First-principles data

alpha-aluminum(III) oxide, Si incorporated on the Al sublattice neighboring H at an interstitial site (Si_Al–H_i), defect charge of 0; r2SCAN (remark: such values missed their lab check, which had only other elements); initial-state Al 2p binding-energy shift from the perfect crystal (one atom 5.6 Å from the defect's centre) -0.41 eV